DFT results

compound & space group & case & theory & remark & result \\
\hline
PdNi5 & P-3m1, no. 164 & (10-10) slab, 6.6 Å film & DFT-PBEsol & - & density of states within about 0.2 eV of the Fermi level 1.701 states/eV per atom; spin polarisation near the Fermi level -77.44 %; largest spin moment on one atom 0.851 μB \\
Mg3RuPd2Sn3 & P-62m, no. 189 & (10-10) slab, 19.7 Å film & DFT-HSE06 & - & work function 4.35 eV \\
SrMg2Rh & Cmcm, no. 63 & (001) slab, 12.0 Å film & r2SCAN+SOC & - & work function 3.30 eV \\
LaRu2Zn2C & P4/mmm & Si substituting for C, 1 in 4 & SOGGA & doubtful: it includes the strain energy of another functional's geometry & substitution energy -0.26 eV \\
Cd4S3Se & P-4m2, no. 115 & - & DFT-PBEsol & - & calculated widest gap near the Fermi level 0.820 eV; calculated gap between filled and empty levels 0.820 eV \\
zirconium disulfide & R-3m, no. 166 & - & r2SCAN+D3(BJ) & - & calculated smallest direct gap 1.832 eV \\
YHf2Zr3N6 & C2/m & (100) surface, 13.7 Å film & SevenNet-l3i5 (machine-learned potential) & - & surface energy 1.31 J/m2 \\
LaYSc2O6 & Pmn21 & (010) surface, 11.5 Å film & r2SCAN+D3(BJ)-ATM & - & ionization energy 5.80 eV \\
Li2BaGeO4 & I-42m, no. 121 & (100) slab, 13.4 Å film & DFT-PBEsol & - & surface energy 0.83 J/m2 \\
Ca2Au3Zn4Sn & C222, no. 21 & Pd at the Au position (PdAu) (8-fold site), 1 in 9 & PET-OMat-S (machine-learned potential) & - & substitution energy -0.36 eV \\
vanadyl phosphate & P4/nmm, no. 129 & - & HISS & - & calculated smallest direct gap 4.198 eV; hole mass (harmonic mean over directions) 1.869 m_e \\
Ni7Al3 & C2/m, no. 12 & (010) slab, 5.4 Å film & DFT-HSE06 & - & calculated band gap 0.00 eV \\